{"compound": "WMoTe4", "space_group": "Cm", "system": "sheet, 1 layer", "method": "BLYP", "IP [eV]": 4.53}
{"compound": "GeNiSi(110) surface", "space_group": "F-43m", "system": "3.9 Å film", "method": "LDA", "work function Φ [eV]": 4.77}
{"compound": "rock-salt LuBi(001) surface", "system": "15.3 Å film", "method": "LDA", "remark": "doubtful: it includes the strain energy of another functional's geometry", "surface energy σ [J/m2]": 0.69}
{"compound": "hafnium zirconium titanium oxide (HfZrTi2O8)", "space_group": "P2", "system": "Ta_Ti center (site 2 of 2), 1 in 4", "method": "r²SCAN", "lattice constant a [Å]": 4.793, "length of lattice vector b [Å]": 5.652, "length of lattice vector c [Å]": 5.089, "mean distance between the dopant and its 4 nearest neighbours [Å]": 1.956, "relative variation of the volume per atom [%]": 1.609}
{"compound": "2H-MoSe2", "space_group": "P63/mmc", "system": "Mo_Se^0 center, under +3.6% of biaxial strain in the (0001) plane, 24-atom cell", "method": "LDA", "remark": "doubtful", "net magnetic moment of the simulation cell (spin only) [Bohr magnetons]": 2}
{"compound": "ordered GaSe0.25S0.75", "space_group": "Cm", "system": "nanosheet, 2 layers", "method": "HSE03", "remark": "doubtful", "IP [eV]": 6.27}
{"compound": "barium hafnium sulfide (BaHfS3)", "space_group": "Pnma", "method": "r²SCAN", "calculated band gap [eV]": 1.57}
{"compound": "hafnium nitride (HfN)", "space_group": "P63/mmc", "system": "(11-20) surface plane, 9.4 Å film", "method": "LDA", "work function Φ [eV]": 4.20, "measured": "HfN (Fm-3m): work function 3.7 eV"}
{"compound": "hexagonal NiTe(10-10) surface", "system": "6.9 Å film", "method": "GGA-PBEsol", "surface energy σ [J/m2]": 0.54}
{"compound": "vanadium tin telluride (VSnTe4)", "space_group": "P2/m", "system": "C_i^0 center, 24-atom cell", "method": "r²SCAN+rVV10", "average DOS within approximately ±0.4 eV of the Fermi level [states/eV per atom]": 0.586, "spin polarization near E_F [%]": 8.06, "net magnetic moment of the simulation cell (spin only) [Bohr magnetons]": 0.572, "largest single-site spin moment (m_max) [Bohr magnetons]": 1.773}
{"compound": "Ti-Ta-W-Mo compound TiTaWMo", "space_group": "Cmm2", "system": "(010) surface plane, 6.8 Å film", "method": "GGA-PBE", "average DOS within approximately ±0.2 eV of the Fermi level [states/eV per atom]": 1.228}
{"compound": "Mg-Zn compound Mg2Zn", "space_group": "C2/c", "system": "(110) surface plane, 8.6 Å film", "method": "GGA-PBE", "work function Φ [eV]": 3.53}
{"compound": "manganese iron telluride (MnFeTe2)", "space_group": "P-3m1", "method": "GGA-PBE", "magnetic moment [Bohr magnetons per atom]": 1.25}
{"compound": "tantalum nitride (Ta2N)", "space_group": "P-31m", "system": "V_Ta^0 center, 27-atom cell, N-rich", "method": "rSCAN", "remark": "doubtful: it includes the strain energy of another functional's geometry", "E_form [eV]": 1.08}
{"compound": "PbCdSeTe(11-20) surface", "space_group": "R3m", "system": "4.2 Å film", "method": "LDA", "calculated lowest direct band-gap energy E_dir [eV]": 1.738}
{"compound": "Ni-Pt compound NiPt", "space_group": "R-3m", "system": "(11-20) surface plane, 8.0 Å film", "method": "GGA-PBEsol", "work function Φ [eV]": 5.08}